DFT results

Task: estimate the LDA+SOC result for the (11-20) surface plane of HgBeS2 (space group #160) (7.5 Å thick film).
Answer: valence band maximum below the vacuum level 6.12 eV

Q: What does PBEsol give for the (010) surface of SiGe (space group Pnnm) (11.8 Å film, hydrogen-capped)?
A: The valence band maximum below the vacuum level is 4.46 eV.

Task: estimate the r2SCAN+D3(BJ) result for a freestanding sheet of SiTe (space group #36) (3-layer-thick film).
Answer: valence band maximum below the vacuum level 4.65 eV

Task: estimate the HSE06 result for the (001) surface plane of GaBiO3 (space group #14) (15.1 Å thick film).
Answer: valence band maximum below the vacuum level 6.40 eV

Q: What does PBEsol give for the (11-20) surface plane of hexagonal La2O2S (space group #164) (8.0 Å thick film)?
A: The valence band maximum below the vacuum level is 4.23 eV.

Task: estimate the HSE06@PBE result for the (010) surface plane of GaAl2PAs2 (space group #44) (17.8 Å thick film).
Answer: valence band maximum below the vacuum level 5.66 eV

Task: estimate the HSE06 result for the (010) surface plane of InCuS2 (space group #33) (11.6 Å thick film).
Answer: valence band maximum below the vacuum level 5.90 eV
Experiment gives InCuS2 (I-42d) an ionisation energy of 5.05 eV.

Q: What does r2SCAN+D3(BJ) give for a neutral Te-on-Se antisite (site 2 of 2) in a sheet of ReSeTe (36-atom cell) (remark: doubtful)?
A: The valence band maximum below the vacuum level is 5.04 eV.

Q: What does HSE06 give for the (010) surface of Cs2SnZn2Te4 (space group C2/m) (6.7 Å film)?
A: The valence band maximum below the vacuum level is 3.28 eV.

Q: What does HISS give for the (100) surface plane of Au3Rb5O2 (space group #55) (14.6 Å thick film)?
A: The valence band maximum below the vacuum level is 3.79 eV.

Task: estimate the PBEsol result for the (100) surface plane of ordered In0.2Ga0.8P0.2As0.8 (space group #44) (8.1 Å thick film).
Answer: valence band maximum below the vacuum level 4.88 eV

Task: estimate the PBEsol result for the (110) surface plane of Ga3PAs2 (space group #20) (15.9 Å thick film).
Answer: valence band maximum below the vacuum level 5.00 eV